We ran r2SCAN+rVV10 on PdSeO3 (C2/m) and found that its mean relative phonon linewidth at 300 K (dispersion-corrected r2SCAN) is 2.0 %, its κ_lat anisotropy (most conductive over least conductive direction) at T = 300 K in r2SCAN with a dispersion correction is 4.5, its phonon mean free path at 50% cumulative lattice thermal conductivity at 300 K (BTE, r2SCAN) is 17.7 nm, its isotope-pure κph at T = 300 K, averaged over directions (BTE, r2SCAN) is 4.34 W m⁻¹ K⁻¹, its four-phonon scattering fraction for heat-carrying modes at 300 K from the Boltzmann transport equation with r2SCAN is 18 % and its largest principal value of the lattice thermal conductivity tensor at 300 K from r²SCAN with van der Waals interactions is 7.8 W m⁻¹ K⁻¹.